Calculated properties

## As vacancy near the interface of Al2O3 on cation-terminated In0.5Ga0.5As(001), interface 1 (cation-terminated upper (001) face of In0.5Ga0.5As under Al2O3), 2.0 Å into In0.5Ga0.5As
HISS results
remark: one site in one model; a metastable level in HSE06; includes a wider rearrangement of the stack; the same calculation in HSE06 missed its lab check
E_t − E_v (0/-1), In0.5Ga0.5As: 0.74 eV